First-principles data

CeAgCd2 in Fm-3m
functional: HSE06
net magnetic moment: 0.27 μB/atom

copper antimonide (Cu₂Sb₃) in R-3c, No. 167, (10-10) facet, 8.1 Å thin film
functional: HSE06
remark: doubtful: the cells may differ in a second way, such as a distortion that only some of them made, so their differences needn't come from the stated change
work function: 4.56 eV

Ga4N3As in Pm, neutral N vacancy (site 4 of 6), 32-atom cell, from the pure elements
functional: r2SCAN
formation energy: 3.18 eV

chalcopyrite CuBSe₂, Mn incorporated on the B sublattice (Mn_B), site fraction 1/10
functional: r2SCAN
calculated widest gap near the Fermi level: 1.375 eV
calculated gap between filled and empty levels: 0.000 eV

orthorhombic perovskite MgTiO3 in Pnma
functional: optPBE-vdW
mean electron effective mass: 0.93 m_e

Hg5SeTe4 in Cm
functional: SevenNet-0+D3(BJ) (machine-learned potential)
shear modulus (Hill average): 5.81 GPa
Young's modulus (Hill average): 16.64 GPa
Poisson's ratio (Hill average): 0.431
longitudinal speed of sound in a polycrystal: 2.486 km/s
transverse speed of sound in a polycrystal: 0.866 km/s
elastic Debye temperature: 90.38 K

Cu2ZnSiSe2Te2 in C2, B substituting for Si, 1 in 4
functional: r2SCAN
lattice constant a: 12.72 Å
lattice constant b: 5.696 Å
lattice constant c: 5.683 Å
mean distance from the doped site to its 4 nearest neighbours: 2.215 Å
change in volume per atom: -2.445 %

titanium sulfide (Ti₅S₄) in I4/m, No. 87, (110) facet, 6.6 Å thin film
functional: PBEsol
surface energy: 0.74 J/m2